DFT results

With r2SCAN meta-GGA, we obtain for ZnAu$_{2}$Ti (space group Fm$\bar{3}$m, No. 225) a mean atomic volume of 16.2 Å3/atom.